{"compound": "Ga3 Ir2 La1", "space_group": "Cmcm", "method": "r2SCAN", "field gradient Vzz (La) [×10²¹ V/m²]": -11.9, "field gradient's asymmetry (La)": 0.24, "quadrupole coupling size (La) [MHz]": 59.1, "highest NQR line (La) [MHz]": 12.6}
{"compound": "Hf1 In1 Ti1 Zn1", "space_group": "P4mm", "method": "r2SCAN", "log moment slope with log volume": 1.33, "hydrostatic bulk modulus [GPa]": 106}
{"compound": "Ca5 Ga6 Y1", "space_group": "Immm", "method": "r2SCAN", "states at the Fermi level per eV per atom of its element (Ca 3d)": 0.31, "states at the Fermi level per eV per atom of its element (Y 4d)": 0.63, "states at the Fermi level per eV per atom of its element (Ga 4s)": 0.042, "states at the Fermi level per eV per atom of its element (Ga 4p)": 0.46}
{"compound": "Cs1 O8 P2 Re1", "space_group": "P-3", "method": "r2SCAN", "electrons per atom (filled shells, O 2p)": 5.0, "band centre from the valence band top (filled shells, O 2p) [eV]": -4.51}
{"compound": "Cl6 Ga1 Li1 Pb2", "space_group": "R3", "method": "r2SCAN+rVV10", "mean Bader charge (Li) [e]": 0.92, "mean Bader charge (Pb) [e]": 1.35, "mean Bader charge (Ga) [e]": 0.73, "mean Bader charge (Cl) [e]": -0.72}
{"compound": "Mg8RuZn2", "space_group": "C2/m", "method": "r2SCAN", "colour CIELAB (L*)": 86, "colour CIELAB (a*)": 1, "colour CIELAB (b*)": -2, "colour CIELAB (C*)": 2}
{"compound": "As1 Hf4 P3", "space_group": "R-3m", "method": "r2SCAN", "formation energy [eV per atom]": -1.3}
{"compound": "Co1 Hf1 Mn1", "space_group": "Imma", "method": "r2SCAN", "elastic constant (C11) [GPa]": 228, "elastic constant (C12) [GPa]": 62.3, "elastic constant (C13) [GPa]": 84.0, "elastic constant (C22) [GPa]": 288, "elastic constant (C23) [GPa]": 134, "elastic constant (C33) [GPa]": 192}
{"compound": "Ba2 F2 Te1", "space_group": "I4/mmm", "method": "r2SCAN+rVV10", "field gradient Vzz (Ba) [×10²¹ V/m²]": 5.22, "field gradient's asymmetry (Ba)": 0.00, "quadrupole coupling size (Ba) [MHz]": 29.8, "highest NQR line (Ba) [MHz]": 14.9, "field gradient Vzz (Te) [×10²¹ V/m²]": 2.89, "field gradient's asymmetry (Te)": 0.00}
{"compound": "Cs2CeS2Cl2", "space_group": "I4/mmm", "method": "r2SCAN+rVV10", "mean Bader basin volume (Cs) [Å³]": 38.7, "mean Bader basin volume (Ce) [Å³]": 18.2, "mean Bader basin volume (S) [Å³]": 31.8, "mean Bader basin volume (Cl) [Å³]": 37.0}
{"compound": "P2 Rh2 Y1", "space_group": "P4/nmm", "method": "r2SCAN", "elastic constant (C11) [GPa]": 233, "elastic constant (C12) [GPa]": 141, "elastic constant (C13) [GPa]": 141, "elastic constant (C33) [GPa]": 272, "elastic constant (C44) [GPa]": 70.4, "elastic constant (C66) [GPa]": 67.0}
{"compound": "Ag1 Hf2 Pd3", "space_group": "P4mm", "method": "r2SCAN", "formation energy [eV per atom]": -0.7}
{"compound": "Sc2TaRh9", "space_group": "P4/mmm", "method": "r2SCAN", "formation energy [eV per atom]": -0.6}
{"compound": "SrWF5", "space_group": "C2/c", "method": "r2SCAN+U", "volume [Å³ per atom]": 18}
{"compound": "CrB-type PrNi", "method": "r2SCAN", "elastic constant (C44) [GPa]": 25.1, "elastic constant (C55) [GPa]": 18.0, "elastic constant (C66) [GPa]": 19.6}
{"compound": "Cr1 Rh3", "space_group": "Pmmn", "method": "r2SCAN", "formation energy [eV per atom]": -0.1}
{"compound": "F8 Na2 Pb1 Zn1", "space_group": "Cmmm", "method": "r2SCAN", "electrons per atom (filled shells, F 2p)": 5.7, "band centre from the valence band top (filled shells, F 2p) [eV]": -2.38}
{"compound": "Ag3 Sb1 Se4", "space_group": "I-42m", "method": "r2SCAN+rVV10", "states at Fermi level with spin-orbit coupling [per eV per atom]": 0.00}
{"compound": "Al1 Na1 O4 Pt1", "space_group": "Imma", "method": "r2SCAN", "electron effective mass [electron masses]": 1.30}
{"compound": "La3Ga2Ge2", "space_group": "C2/m", "method": "r2SCAN", "elastic constant (C46) [GPa]": -6.4}
{"compound": "Ag1 Br6 Cs1 Se1", "space_group": "P312", "method": "HSE06", "calculated least direct gap [eV]": 2.60, "calculated band gap with spin-orbit coupling [eV]": 2.44, "calculated least direct gap with spin-orbit coupling [eV]": 2.44}
{"compound": "Al2 Ca1 O6 Te1", "space_group": "C2/c", "method": "r2SCAN", "electrons per atom (filled shells, O 2p)": 5.2, "band centre from the valence band top (filled shells, O 2p) [eV]": -2.62}
{"compound": "TiRh", "space_group": "Cmmm", "method": "r2SCAN", "electrons per atom (filled shells, Ti 3d)": 2.8, "band centre from the Fermi level (filled shells, Ti 3d) [eV]": -2.51, "electrons per atom (filled shells, Rh 4d)": 8.3, "band centre from the Fermi level (filled shells, Rh 4d) [eV]": -3.39}
{"compound": "In1 Pd2 Se3", "space_group": "P-3m1", "method": "r2SCAN", "permittivity at 633 nm (ε1)": 1.7, "permittivity at 633 nm (ε2)": 19}